Calculations on holes in Mg3BN3 in P4/mmm, tetragonal with r²SCAN+SOC (remark: The undoped crystal's own electrons and holes change the coefficient by 10 μV/K or more up to 10¹⁸ per cm³ at 600 K and up to 10¹⁹ at 900 K, and the second set's often at heavier doping and lower temperature too. Those values, of which some even have their sign reversed, hang on the gap, and on giving electrons and holes the same relaxation time. r2SCAN usually makes a gap too narrow. HSE06 gives these bands a gap of 1.26 eV) yield an absolute Seebeck coefficient S(T = 600 K) at doping level N = 1e+18 cm⁻³ of 642 uV/K, an absolute Seebeck coefficient S(T = 600 K) at doping level N = 1e+19 cm⁻³ of 578 uV/K, an absolute Seebeck coefficient S(T = 600 K) at doping level N = 1e+20 cm⁻³ of 381 uV/K and an absolute Seebeck coefficient S(T = 600 K) at doping level N = 1e+21 cm⁻³ of 186 uV/K.